Calculated properties

- SiO2/Si(001) (biaxial strain: 1.5%, compressive), Si atom (bonded to 1 H at 1.52 Å and 4 O at 1.70 to 1.72 Å; bonded to the added H; 5.4 Å into the amorphous SiO2 from the interface) at interstitial H (charge -1; 5.1 Å into the amorphous SiO2 from the interface) in a stack: HSE06 ΔSCF (remark: atoms' shifts narrowly missed their lab check; one small model of the interface; the frozen core made Si's shifts 12% too large in test molecules; includes this model's interface dipole) Si 2p core-level shift relative to the mean binding energy inside defect-free Si 2.10 eV
- SiO2/4H-SiC(11-20), Si atom (bonded to 3 O at 1.66 to 1.70 Å and 1 Si at 2.39 Å; 1.5 Å from the defect's centre; 1.9 Å into the amorphous SiO2 from the interface) at an O vacancy (charge 0; 3.1 Å into the amorphous SiO2 from the interface) in a stack: PBEsol ΔSCF on HSE06 geometries (remark: atoms' shifts narrowly missed their lab check; one small model of the interface; the frozen core made Si's shifts 12% too large in test molecules; includes this model's interface dipole) Si 2p BE shift (reference: mean peak position inside defect-free 4H-SiC) 1.33 eV, initial-state (IS) core-level shift ΔEIS of Si 2p, with the mean binding energy inside defect-free 4H-SiC taken as zero 0.60 eV, final-state (FS) part of the silicon 2p photoemission line shift from the interior average of the 4H-SiC in the absence of the defect 0.73 eV